DFT results

We ran transition-state theory on optB88-vdW//r2SCAN+rVV10 (no better than guessing on published processes) on the initial uptake of bis(2,4-dimethylpentadienyl)ruthenium after the inhibitor acetylacetone (enol) (100 Pa; a layer with a one-molecule gap in each cell wherever it stays) on pristine Ru(0001) against a methylated amorphous SiO₂ model of SiOCH bearing 2.8 Si-CH₃ and 1.4 OH groups per nm² (at 10 Pa precursor) (remark: r2SCAN+rVV10 missed its lab check on sticking probabilities; first steps on ideal surfaces, not a film's selectivity; one patch of a glass that a learned potential made; the slab may have a lower form; this approach missed its lab check on selectivity; uptake on Ru(0001) may be too high; uptake on SiOCH may be too low) and found that its base-10 logarithm of the uptake rate on Ru(0001) relative to SiOCH at 150 °C is 5.8, its base-10 logarithm of the uptake rate on Ru(0001) relative to SiOCH at 250 °C is 4.2 and its base-10 logarithm of the uptake rate on Ru(0001) relative to SiOCH at 350 °C is 3.2.